hexagonal GdAuSn (space group P6₃mc, hexagonal) was studied in DFT-r2SCAN, where its states at the Fermi level per eV per atom of its element (Gd 5d) equals 0.21, its states at the Fermi level per eV per atom of its element (Gd 4f) equals 0.015, its states at the Fermi level per eV per atom of its element (Au 5d) equals 0.029, its states at the Fermi level per eV per atom of its element (Sn 5s) equals 0.003 and its states at the Fermi level per eV per atom of its element (Sn 5p) equals 0.074.
MgFeRh2 (space group P4/mmm) was studied in DFT-r2SCAN, where its states at the Fermi level per eV per atom of its element (Fe 3d) equals 0.17 and its states at the Fermi level per eV per atom of its element (Rh 4d) equals 0.27.
Within DFT-r2SCAN, Ti5Ta5Si6 (space group Amm2) is found to have a states at the Fermi level per eV per atom of its element (Ti 3d) of 0.99, a states at the Fermi level per eV per atom of its element (Ta 5d) of 0.93 and a states at the Fermi level per eV per atom of its element (Si 3p) of 0.10.
Within r2SCAN+rVV10, orthorhombic Ba₃Bi₅ (space group Fdd2, orthorhombic) is found to have a states at the Fermi level per eV per atom of its element (Ba 5d) of 0.22, a states at the Fermi level per eV per atom of its element (Bi 6s) of 0.046 and a states at the Fermi level per eV per atom of its element (Bi 6p) of 0.41.
orthorhombic W₃RhB₃ (space group Cmcm, orthorhombic) was studied in DFT-r2SCAN, where its states at the Fermi level per eV per atom of its element (W 5d) equals 0.66, its states at the Fermi level per eV per atom of its element (Rh 4d) equals 0.65 and its states at the Fermi level per eV per atom of its element (B 2p) equals 0.093.
Within DFT-r2SCAN, Ca3Mg3Zn2 (space group P-62m) is found to have a states at the Fermi level per eV per atom of its element (Ca 3d) of 0.78 and a states at the Fermi level per eV per atom of its element (Zn 3d) of 0.005.
Within DFT-r2SCAN, orthorhombic Sr₄Ru₃O₁₀ (space group Cmce, orthorhombic) is found to have a states at the Fermi level per eV per atom of its element (Sr 4d) of 0.019, a states at the Fermi level per eV per atom of its element (Ru 4d) of 0.60 and a states at the Fermi level per eV per atom of its element (O 2p) of 0.079.
Within DFT-r2SCAN, triclinic Co₄Ga (space group P1̄, triclinic) is found to have a states at the Fermi level per eV per atom of its element (Co 3d) of 0.73, a states at the Fermi level per eV per atom of its element (Ga 4s) of 0.053 and a states at the Fermi level per eV per atom of its element (Ga 4p) of 0.22.
rhombohedral Ni₃RhGa₄ (space group R3, rhombohedral) was studied in DFT-r2SCAN, where its states at the Fermi level per eV per atom of its element (Ni 3d) equals 0.69, its states at the Fermi level per eV per atom of its element (Rh 4d) equals 0.61, its states at the Fermi level per eV per atom of its element (Ga 4s) equals 0.082 and its states at the Fermi level per eV per atom of its element (Ga 4p) equals 0.33.
Within DFT-r2SCAN, Fe15GaAl4 (space group P4/mmm) is found to have a states at the Fermi level per eV per atom of its element (Fe 3d) of 0.37, a states at the Fermi level per eV per atom of its element (Ga 4s) of 0.023, a states at the Fermi level per eV per atom of its element (Ga 4p) of 0.27 and a states at the Fermi level per eV per atom of its element (Al 3p) of 0.27.
Within DFT-r2SCAN, Y6NiGa2 (space group P-62m) is found to have a states at the Fermi level per eV per atom of its element (Y 4d) of 0.72, a states at the Fermi level per eV per atom of its element (Ni 3d) of 0.28, a states at the Fermi level per eV per atom of its element (Ga 4s) of 0.021 and a states at the Fermi level per eV per atom of its element (Ga 4p) of 0.43.
Within DFT-r2SCAN, tetragonal LaPt₂O₄ (space group I4₁/a, tetragonal) is found to have a states at the Fermi level per eV per atom of its element (La 5d) of 0.061, a states at the Fermi level per eV per atom of its element (La 4f) of 0.043, a states at the Fermi level per eV per atom of its element (Pt 5d) of 0.97 and a states at the Fermi level per eV per atom of its element (O 2p) of 0.36.
orthorhombic CrTh₂N₃ (space group Immm, orthorhombic) was studied in DFT-r2SCAN, where its states at the Fermi level per eV per atom of its element (Cr 3d) equals 0.15, its states at the Fermi level per eV per atom of its element (Th 6d) equals 0.13, its states at the Fermi level per eV per atom of its element (Th 5f) equals 0.094 and its states at the Fermi level per eV per atom of its element (N 2p) equals 0.024.
orthorhombic WCrP₂ (space group Pmc2₁, orthorhombic) was studied in DFT-r2SCAN, where its states at the Fermi level per eV per atom of its element (W 5d) equals 0.72, its states at the Fermi level per eV per atom of its element (Cr 3d) equals 0.91 and its states at the Fermi level per eV per atom of its element (P 3p) equals 0.096.
Within DFT-r2SCAN, hexagonal PrPdZn (space group P6̄2m, hexagonal) is found to have a states at the Fermi level per eV per atom of its element (Pr 5d) of 1.02, a states at the Fermi level per eV per atom of its element (Pd 4d) of 0.15 and a states at the Fermi level per eV per atom of its element (Zn 3d) of 0.007.
Within DFT-r2SCAN, tetragonal Ti₂MnPtC (space group P4/mmm, tetragonal) is found to have a states at the Fermi level per eV per atom of its element (Ti 3d) of 1.16, a states at the Fermi level per eV per atom of its element (Mn 3d) of 0.59, a states at the Fermi level per eV per atom of its element (Pt 5d) of 0.38 and a states at the Fermi level per eV per atom of its element (C 2p) of 0.069.